Computed values

r2SCAN with semicore states run on amorphous InGaZnO4, In atom (bonded to 6 O at 2.09 to 2.51 Å), defect-free, quenched sample 8 (remark: such values missed their lab check, which had only other elements; a learned potential made the glass) finished: C_Q(¹¹⁵In) = -288 MHz